Compound; Method; Calculated smallest direct gap [eV]; experimental value
tetragonal rutile SnO₂; GW (G₀W₀@PBEsol); 2.514; band gap 3.7 eV (rutile, 0 K)